Computed values

Formula, Space group, System, Functional, Remark, γ_surf [J m⁻²]
Pd2AuZn6, P-62m, "(10-10)-oriented surface, 19.1 Å thick", PBEsol, -, 1.32
AgCuAl3, I4mm, "(110)-oriented surface, 11.9 Å thick", rev-vdW-DF2, doubtful: it includes the strain energy of another functional's geometry, 1.23
Al2Se3, Imm2, "(110)-oriented surface, 18.1 Å thick", PET-OMat-S (machine-learned potential), -, 0.33
RhPt2Al3, P4/mmm, "(110)-oriented surface, 6.2 Å thick", r2SCAN+SOC, -, 1.63
SrZn2P2, P-3m1, "(11-20)-oriented surface, 6.1 Å thick", HSE06, -, 0.75
TaNb2, I4/mmm, "(001)-oriented surface, 19.7 Å thick", rev-vdW-DF2, doubtful: it includes the strain energy of another functional's geometry, 2.59
Pb3Sn2Se5, R-3m, "(11-20)-oriented surface, 8.5 Å thick", PBEsol, -, 0.34
PdAu, Pmma, "(100) surface, 9.3 Å film", PBEsol, -, 1.32